Co-Mn-Al compound Co2MnAl (Fm-3m), (1 1 0) surface
functional: r2SCAN meta-GGA
adsorption energy of C by r2SCAN: 1.343 eV
adsorption energy of CH3 by r2SCAN: -0.06 eV
adsorption energy of C less that of CH3 by r2SCAN: 1.41 eV

ordered PbZr0.4Ti0.6O3(1 0 0) surface (Pmm2)
functional: r2SCAN meta-GGA
surface energy: 0.85 J/m²